Computed values

Compound & Symmetry & Case & Functional & Remark & Result \\
\hline
tetragonal La$_{5}$SiTe$_{4}$ & I4/m, tetragonal & Y$_\text{La}$ defect (next to 2 Si and 4 Te), 1 in 20 & HSE06 & - & D(E) averaged from about 0.4 eV below to about 0.4 eV above E$_{F}$ 0.441 states/eV per atom \\
stannite Cu2CdGeSe4 & I-42m & As substituting for Se, 1 in 16 & MS1 & doubtful: it includes the strain energy of another functional's geometry & substitution energy 0.91 eV \\
orthorhombic Ba$_{2}$MgAl$_{3}$Ge$_{4}$ & C222, orthorhombic & Cd$_\text{Al}$ defect (5-fold site), 1 in 9 & PBEsol & - & D(E) averaged from about 0.4 eV below to about 0.4 eV above E$_{F}$ 0.296 states/eV per atom \\
rhombohedral Al$_{4}$Ti$_{2}$C$_{5}$ & R$\bar{3}$m, rhombohedral & - & r2SCAN & - & D(E) averaged from about 0.4 eV below to about 0.4 eV above E$_{F}$ 0.170 states/eV per atom \\